Calculated properties

When an In atom (bonded to 7 O at 2.15 to 2.60 Å) in amorphous ternary oxide containing indium and gallium in a mole ratio of 2 to 1 (defect-free, quenched sample 5) is calculated with LAK on r2SCAN geometries (remark: such values missed their lab check, which had only other elements; a learned potential made the glass), the C_Q(¹¹⁵In) is 204 MHz.
When an In atom (bonded to 5 O at 2.10 to 2.30 Å) in amorphous ternary oxide containing indium and zinc in a mole ratio of 5 to 1 (defect-free, quenched sample 7) is calculated with LAK on r2SCAN geometries (remark: such values missed their lab check, which had only other elements; a learned potential made the glass), the C_Q(¹¹⁵In) is 179 MHz.
When an In atom (bonded to 4 O and 1 H; to 5 O without the defect; 2.04 Å from the defect) at an O vacancy holding two H (charge +2; as one H on metal and a hydroxyl; the missing O was bonded to 1 In and 2 Zn; nearest metals Zn at 1.7 Å, In at 2.1 Å, Zn at 2.5 Å, In at 3.4 Å and In at 3.5 Å) in amorphous In-Zn oxide (In:Zn = 2:1) is calculated with LAK on r2SCAN geometries (remark: such values missed their lab check, which had only other elements; a learned potential made the glass), the C_Q(¹¹⁵In) is 236 MHz.
We ran LAK on r2SCAN geometries on an In atom (bonded to 6 O; 2.76 Å from the defect) at an O vacancy (charge +2; the missing O was bonded to 1 In, 2 Ga and 1 Zn; nearest metals Zn at 2.4 Å, Ga at 2.5 Å, In at 2.8 Å, Ga at 2.9 Å and Ga at 3.5 Å) in non-crystalline In–Ga–Zn oxide with [In]:[Ga]:[Zn] = 3:2:1 (remark: such values missed their lab check, which had only other elements; a learned potential made the glass) and found that its C_Q(¹¹⁵In) is 266 MHz.